Within HSE06, the (001) surface plane of CoHf2Ni6 (space group C2/m, monoclinic) (17.8 Å film) is found to have an electronic DOS in a window of about ±0.2 eV centered on the Fermi energy of 0.386 states/eV per atom, a degree of spin polarisation around EF of -16.11 % and a largest local magnetic moment (spin contribution) of 1.927 Bohr magnetons.
Within r2SCAN, a neutral vacant Zr site (Va_Zr) (13-fold site) in OSc3Zr (space group Cm, monoclinic) (30-atom cell, from the pure elements) is found to have an E_f of 2.1 eV.
The (010) surface plane of RhSc3 (space group Pnma, orthorhombic) (8.4 Å film) was studied in PBEsol, where its specific surface energy equals 1.4 J m-2.
Within r2SCAN, Mn substituting for Al in GaAlNP (space group Pmn21) (25% Mn) is found to have a cell spin magnetic moment of 4 Bohr magnetons and a largest local magnetic moment (spin contribution) of 3.411 Bohr magnetons.
Nb-site W (W_Nb) in NbO (space group Pm-3m, cubic) (4.17% W) was studied in r2SCAN, where its electronic DOS in a window of about ±0.4 eV centered on the Fermi energy equals 0.407 states/eV per atom.
The (110) surface plane of AuZr3 (space group P4/mmm, tetragonal) (11.3 Å film) was studied in PBEsol, where its electronic DOS in a window of about ±0.2 eV centered on the Fermi energy equals 1.230 states/eV per atom.
Within PBEsol, Co-site Ir (Ir_Co) (site 3 of 3) in Co5Fe6Pd (space group P-3m1, trigonal) (1 in 15) is found to have an electronic DOS in a window of about ±0.4 eV centered on the Fermi energy of 0.938 states/eV per atom, a degree of spin polarisation around EF of -64.67 %, a cell spin magnetic moment of 76.59 Bohr magnetons and a largest local magnetic moment (spin contribution) of 2.817 Bohr magnetons.
Fe-site Mn (Mn_Fe) in Fe3Ge (space group Pm-3m, cubic) (1 in 24) was studied in r2SCAN, where its electronic DOS in a window of about ±0.4 eV centered on the Fermi energy equals 0.480 states/eV per atom, its degree of spin polarisation around EF equals -2.37 %, its cell spin magnetic moment equals 62.21 Bohr magnetons and its largest local magnetic moment (spin contribution) equals 3.085 Bohr magnetons.
Sc3Ru2Co (space group Cmmm) was studied in HSE06, where its electronic DOS in a window of about ±0.2 eV centered on the Fermi energy equals 0.461 states/eV per atom.
EuH6Mg2 (space group P4/mmm, tetragonal) was studied in PBEsol+U, where its largest local magnetic moment (spin contribution) equals 6.717 Bohr magnetons.
Mo-site Ag (Ag_Mo) in scheelite-type BaMoO4 (space group I4_1/a, tetragonal) (1 in 4) was studied in MVS, where its cell spin magnetic moment equals 3 Bohr magnetons and its largest local magnetic moment (spin contribution) equals 0.592 Bohr magnetons.
As-site P (P_As) (site 4 of 4) in Al2As4In5N3 (space group R3m, rhombohedral) (25% P) was studied in HSE06, where its electronic DOS in a window of about ±0.4 eV centered on the Fermi energy equals 0.042 states/eV per atom.
Within PBEsol, In-site Ti (Ti_In) in As2Ga3InSb2 (space group C2, monoclinic) (1 in 4) (remark: doubtful: the moment doesn't fit the electron count, so bands are partly filled on this k-mesh) is found to have a theoretical E_LUMO − E_HOMO of 0.000 eV.
Within LDA, Cd2CsPbRbSe4 (space group Cm, monoclinic) (remark: doubtful: it includes the strain energy of another functional's geometry) is found to have an enthalpy of mixing ΔH_mix from the C2/m end members Rb2PbCd2Se4 and Cs2PbCd2Se4 of 1.969 meV atom⁻¹.
Within vdW-DF-cx, the (111) surface plane of Ir3Mn (space group Pm-3m, cubic) (4.4 Å film) (remark: doubtful: it includes the strain energy of another functional's geometry) is found to have a specific surface energy of 3.2 J m-2.
Within PBEsol, Ba2CuLiSe6Y2 (space group Pm, monoclinic) is found to have a polycrystalline longitudinal sound velocity of 3.988 km s⁻¹, a polycrystalline shear wave velocity of 2.290 km s⁻¹ and a Debye temperature (elastic) of 254.5 K.
Within r²SCAN+SOC, a neutral vacant Pt site (Va_Pt) (next to 2 Cu and 10 Pt) in CuPt8 (space group I4/mmm, tetragonal) (27-atom cell, Pt-rich) (remark: doubtful: it includes the strain energy of another functional's geometry) is found to have an E_f of 1.0 eV.
MgO6Si2Sn (space group R3, rhombohedral) was studied in rev-vdW-DF2, where its theoretical band gap equals 2.8 eV.
Within HSE06, a neutral vacant Si site (Va_Si) (next to 1 Ge, 2 Si and 1 Sn) in GeSi4Sn3 (space group Cmm2, orthorhombic) (32-atom cell, from the pure elements) (remark: doubtful: it includes the strain energy of another functional's geometry) is found to have an E_f of 1.7 eV.
Within PET-OMat-S (machine-learned potential), Zn-site Ni (Ni_Zn) (site 3 of 3) in Ca2PdSi3Zn4 (space group P-4m2, tetragonal) (1 in 12) is found to have a substitutional energy of -0.3 eV.
The (100) surface plane of GaIn4SeTe4 (space group Imm2, orthorhombic) (8.5 Å film) was studied in PBEsol, where its electronic DOS in a window of about ±0.2 eV centered on the Fermi energy equals 0.441 states/eV per atom.
AlSc2Y (space group P4mm, tetragonal) was studied in HSEsol, where its electronic DOS in a window of about ±0.2 eV centered on the Fermi energy equals 0.945 states/eV per atom and its mean Fermi speed equals 2.541 10⁵ m/s.
Within r2SCAN, Se-site Cl (Cl_Se) (site 2 of 2) in Na2PdSe2 (space group Cmc2_1, orthorhombic) (8.33% Cl) is found to have an a of 3.715 Å, a b of 10.65 Å, a lattice constant c of 11.35 Å, a mean dopant-site bond length (CN = 2) of 2.635 Å and a relative change in mean atomic volume of -0.142 %.
Vanadium-site Cr (Cr_V) in spinel Mg2O4V (1 in 4) was studied in HSE06 (remark: doubtful: it includes the strain energy of another functional's geometry), where its substitutional energy equals 2.2 eV.